First-principles data

We ran DFT-PBEsol on Ru2NiAl (Fm-3m, cubic) (-0.5% biaxial strain in the (001) plane) and found that its calculated bandgap is 0.0 eV. When VWFe (P4/nmm) is calculated with TM (remark: doubtful), the magnetic moment is 0.5 Bohr magnetons per atom. We ran DFT (LDA) on Mn3Sn (P63/mmc, hexagonal) (+3.6% shear strain between [0001] and [1-100]) and found that its magnetic moment is 1.1 Bohr magnetons per atom. When Ge6Si3C (R3m, rhombohedral) is calculated with DFT-r2SCAN, the ΔE_f is 0.3 eV/atom.